Computed values

| Compound | Case | Functional | Remark | Result |
|---|---|---|---|---|
| the aqueous cleavage of the Si-Br bond of Si(SiH3)3-Br (a cluster model of silicon after a halogen's etch) by HF2⁻ | 3 further explicit waters, etchant at 1 mol/L, associative path | LC-ωPBE-D3(BJ)/SMD//B3LYP-D4 | this method missed its lab check; no saddle was found, so a constrained structure stands in for it | Gibbs energy of the first transition state relative to the separated reactants (Si-F forms, 25 °C) 32.4 kJ/mol; Gibbs energy of the second transition state relative to the separated reactants (Si-Br breaks, 25 °C) 38.5 kJ/mol |
| the aqueous cleavage of the Ge-Si bond of GeHF2-SiH3 (a cluster model of SiGe) by HF2⁻ | 3 further explicit waters, etchant at 1 mol/L, associative path | r2SCAN-D4/SMD//B3LYP-D4 | this method missed its lab check; no saddle was found, so a constrained structure stands in for it | Gibbs energy of the first transition state relative to the separated reactants (Ge-F forms and H transfer, 25 °C) 28.2 kJ/mol |
| the aqueous cleavage of the Si-Si bond of Si(SiH3)2F-SiH3 (a cluster model of silicon) by F⁻ | 3 further explicit waters, etchant at 1 mol/L, associative path | r2SCAN-D4/SMD//B3LYP-D4 | this method missed its lab check; no saddle was found, so a constrained structure stands in for it | Gibbs energy of the first transition state relative to the separated reactants (Si-F forms, 25 °C) 32.7 kJ/mol; Gibbs energy of the second transition state relative to the separated reactants (Si-Si breaks, 25 °C) 71.3 kJ/mol |
| aqueous cleavage of the Si-Si bond of Si(OSiH3)(SiH3)(OH)-SiH3 (a cluster model of silicon with oxygen) by water | 3 further explicit waters, in pure water, associative path | ωB97M-V/C-PCM//B3LYP-D4 | this method missed its lab check; in ωB97M-V/SMD it lies below a neighboring minimum, so is no barrier from that side | Gibbs energy of the first transition state relative to the separated reactants (Si-O forms and 2 H transfers, 25 °C) 89.1 kJ/mol; Gibbs energy of the third transition state relative to the separated reactants (H transfer, 25 °C) 78.2 kJ/mol |
| the aqueous cleavage of the Si-F bond of SiH(SiH3)2-F (a cluster model of silicon after a halogen's etch) by OH⁻ | 3 further explicit waters, etchant at 1 mol/L, associative path | ωB97M-V/SMD//B3LYP-D4 | this method missed its lab check; in ωB97M-V/SMD it lies below a neighboring minimum, so is no barrier from that side | Gibbs energy of the first transition state relative to the separated reactants (Si-O forms and 2 H transfers, 25 °C) 31.0 kJ/mol |
| Si-H bond breaking by aqueous OH⁻ etchant on silicon (Si(SiH3)F2-H cluster model) | 3 further explicit waters, etchant at 1 mol/L, associative path | LC-ωPBE-D3(BJ)/SMD//B3LYP-D4 | this method missed its lab check; no saddle was found, so a constrained structure stands in for it; in ωB97M-V/SMD it lies below a neighboring minimum, so is no barrier from that side | Gibbs energy of the first transition state relative to the separated reactants (Si-O forms and H transfer, 25 °C) 34.9 kJ/mol |
| the aqueous oxidation of the Ga-As bond of Ga(OH)2(H2O)-AsH2 (a cluster model of GaAs) by Br2 | 3 further explicit waters, etchant at 1 mol/L, multistep oxidation | r2SCAN-D4/SMD//B3LYP-D4 | this method missed its lab check; no saddle was found, so a constrained structure stands in for it; includes the metal's uptake of water; the metal may hold too few waters | Gibbs energy of the first transition state relative to the separated reactants (As-Br forms and Br-Br breaks, 25 °C) 3.4 kJ/mol |
| the aqueous cleavage of the Si-O bond of Si(OSiH3)F2-OSiH3 (a cluster model of SiO2) by HF | 1 further explicit water, etchant at 1 mol/L, associative path | r2SCAN-D4/SMD//B3LYP-D4 | this method missed its lab check; in ωB97M-V/SMD it lies below a neighboring minimum, so is no barrier from that side | Gibbs energy of the first transition state relative to the separated reactants (Si-F forms and H transfer, 25 °C) 39.3 kJ/mol |
| the aqueous cleavage of the Si-O bond of SiH-O at a corner of the cage Si4O6, whose other corners bear H (a cluster model of hydrogen silsesquioxane) by water | 3 further explicit waters, in pure water, associative path | ωB97M-V/SMD//B3LYP-D4 | this method missed its lab check; no saddle was found, so a constrained structure stands in for it | Gibbs energy of the first transition state relative to the separated reactants (Si-O forms, 25 °C) 30.3 kJ/mol |
| oxidative attack of H2O2 on the Si–Si bond of Si(SiH3)(OH)2–SiH3 (a cluster representing silicon) in water | 3 further explicit waters, etchant at 1 mol/L, multistep oxidation | ωB97M-V/SMD//B3LYP-D4 | this method missed its lab check; in ωB97M-V/SMD it lies below a neighboring minimum, so is no barrier from that side | Gibbs energy of the first transition state relative to the separated reactants (Si-O forms and H transfer, 25 °C) 68.0 kJ/mol |
| Si–C bond cleavage in the SiC or SiCO cluster model SiF3-CH(SiH3)2 by OH⁻ in aqueous solution | 3 further explicit waters, etchant at 1 mol/L, associative path | LC-ωPBE-D3(BJ)/SMD//B3LYP-D4 | this method missed its lab check; no saddle was found, so a constrained structure stands in for it | Gibbs energy of the first transition state relative to the separated reactants (Si-O forms, 25 °C) 42.0 kJ/mol |
| the aqueous cleavage of the Ge-H bond of Ge(GeH3)3-H (a cluster model of germanium) by OH⁻ | 3 further explicit waters, etchant at 1 mol/L, direct path with no adduct | LC-ωPBE-D3(BJ)/SMD//B3LYP-D4 | this method missed its lab check; no saddle was found, so a constrained structure stands in for it | Gibbs energy of the first transition state relative to the separated reactants (Ge-O forms and Ge-H breaks, 25 °C) 136.2 kJ/mol |
| aqueous oxidation of the Si-Si bond of SiH(SiH3)2-SiH3 (a cluster model of silicon) by H2O2 with F⁻ | 3 further explicit waters, etchant at 1 mol/L, its parts already together, multistep oxidation | PBE0-D3(BJ)/SMD//B3LYP-D4 | this method missed its lab check; in ωB97M-V/SMD it lies below a neighboring minimum, so is no barrier from that side | Gibbs energy of the first transition state relative to the separated reactants (Si-O forms and 2 H transfers, 25 °C) 67.5 kJ/mol |
| oxidation of the Ge–H bond in the Ge cluster model GeH(GeH3)F-H by peracetic acid in aqueous solution | 3 further explicit waters, etchant at 1 mol/L, multistep oxidation | r2SCAN-D4/SMD//B3LYP-D4 | this method missed its lab check; no saddle was found, so a constrained structure stands in for it | Gibbs energy of the first transition state relative to the separated reactants (Ge-O forms, 25 °C) 30.5 kJ/mol |
| the aqueous cleavage of the Si-Si bond of SiH(SiH3)F-SiH3 (a cluster model of silicon) by OH⁻ | 3 further explicit waters, etchant at 1 mol/L, associative path | ωB97M-V/SMD//B3LYP-D4 | this method missed its lab check; in ωB97M-V/SMD it lies below a neighboring minimum, so is no barrier from that side | Gibbs energy of the first transition state relative to the separated reactants (Si-O forms and 2 H transfers, 25 °C) 30.0 kJ/mol; Gibbs energy of the third transition state relative to the separated reactants (H transfer, 25 °C) -9.4 kJ/mol |
| the aqueous cleavage of the Ge-Sn bond of GeH2(OH)-SnH3 (a cluster model of GeSn) by HF2⁻ | 3 further explicit waters, etchant at 1 mol/L, direct path with no adduct | PBE0-D3(BJ)/SMD//B3LYP-D4 | this method missed its lab check; no saddle was found, so a constrained structure stands in for it | Gibbs energy of the first transition state relative to the separated reactants (Ge-F forms and Ge-Sn breaks, 25 °C) 104.3 kJ/mol |
| Si–C bond-breaking reaction between H2O and the organosilicate low-k model compound Si(OSiH3)(OH)2-CH3 in the aqueous phase | 3 further explicit waters, in pure water, associative path | DLPNO-CCSD(T)/CBS//B3LYP-D4 plus ωB97M-V/SMD solvation | this method missed its lab check; in ωB97M-V/SMD it lies below a neighboring minimum, so is no barrier from that side | Gibbs energy of the first transition state relative to the separated reactants (Si-O forms and 2 H transfers, 25 °C) 115.5 kJ/mol |
| Si–O bond cleavage in Si(OSiH3)F2-OSiH3 (a cluster model of SiO2) by H3PO4 in aqueous solution | 3 further explicit waters, etchant at 1 mol/L, associative path | PBE0-D3(BJ)/SMD//B3LYP-D4 | this method missed its lab check; in ωB97M-V/SMD it lies below a neighboring minimum, so is no barrier from that side | Gibbs energy of the first transition state relative to the separated reactants (Si-O forms, 25 °C) 29.1 kJ/mol; Gibbs energy of the second transition state relative to the separated reactants (2 H transfers, 25 °C) 50.4 kJ/mol |
| Ge–O bond cleavage in Ge(OH)F2-OGe(OH)3 (a cluster model of GeO2) by OH⁻ in aqueous solution | 3 further explicit waters, etchant at 1 mol/L, associative path | PBE0-D3(BJ)/SMD//B3LYP-D4 | this method missed its lab check; in ωB97M-V/SMD it lies below a neighboring minimum, so is no barrier from that side | Gibbs energy of the first transition state relative to the separated reactants (Ge-O forms, 25 °C) -19.3 kJ/mol; Gibbs energy of the second transition state relative to the separated reactants (H transfer, 25 °C) -21.1 kJ/mol; Gibbs energy of the third transition state relative to the separated reactants (2 H transfers, 25 °C) -38.0 kJ/mol |
| Si–O bond cleavage in Si(OSiH3)F2-OSiH3 (a cluster model of SiO2) by H3PO4 together with H3O⁺ in aqueous solution | 3 further explicit waters, etchant at 1 mol/L, its parts already together, associative path | r2SCAN-D4/SMD//B3LYP-D4 | this method missed its lab check; in ωB97M-V/SMD it lies below a neighboring minimum, so is no barrier from that side | Gibbs energy of the first transition state relative to the separated reactants (Si-O forms, 25 °C) 52.8 kJ/mol; Gibbs energy of the second transition state relative to the separated reactants (H transfer, 25 °C) 39.4 kJ/mol |
| reaction of F⁻ with the SiH(SiH3)2–Cl cluster model of halogen-etched Si that breaks the Si–Cl bond in water | 3 further explicit waters, etchant at 1 mol/L, associative path | LC-ωPBE-D3(BJ)/SMD//B3LYP-D4 | this method missed its lab check; no saddle was found, so a constrained structure stands in for it; in ωB97M-V/SMD it lies below a neighboring minimum, so is no barrier from that side | Gibbs energy of the first transition state relative to the separated reactants (Si-F forms, 25 °C) 31.5 kJ/mol |
| the aqueous cleavage of the Si-Si bond of Si(SiH3)(PH2)(OH)-SiH3 (a cluster model of silicon with phosphorus) by water | 3 further explicit waters, in pure water, associative path | PBE0-D3(BJ)/SMD//B3LYP-D4 | this method missed its lab check; in ωB97M-V/SMD it lies below a neighboring minimum, so is no barrier from that side | Gibbs energy of the first transition state relative to the separated reactants (Si-O forms and 2 H transfers, 25 °C) 88.6 kJ/mol |
| the aqueous cleavage of the Sb-O bond of Sb(OH)2-OSb(OH)2 (a cluster model of the native oxide of a III-V compound of Sb) by acid hydrolysis with H3O⁺ | 3 further explicit waters, etchant at 1 mol/L, associative path | LC-ωPBE-D3(BJ)/SMD//B3LYP-D4 | this method missed its lab check; in ωB97M-V/SMD it lies below a neighboring minimum, so is no barrier from that side; probably too high, as the hydronium must stay beside the bond | Gibbs energy of the first transition state relative to the separated reactants (Sb-O forms, 25 °C) 17.9 kJ/mol |
| aqueous reaction in which F⁻ breaks the Ge-Ge bond of the Ge model cluster GeH(OH)2-GeH3 | 3 further explicit waters, etchant at 1 mol/L, associative path | ωB97M-V/SMD//B3LYP-D4 | this method missed its lab check; in ωB97M-V/SMD it lies below a neighboring minimum, so is no barrier from that side | Gibbs energy of the first transition state relative to the separated reactants (Ge-F forms, 25 °C) 39.9 kJ/mol |